Computed values

Crystal & Space group & Theory & Remark & Excess enthalpy over a mechanical mixture of P$\bar{3}$m1 Ti$_2$O and P$\bar{3}$m1 Zr$_2$O [meV atom⁻¹] \\
\hline
zirconium titanium oxide ZrTi$_5$O$_3$ & P31m & RPA@r²SCAN & - & 39.08 \\
zirconium titanium oxide Zr$_5$TiO$_3$ & P31m & SCAN & doubtful: it includes the strain energy of another functional's geometry & 36.96 \\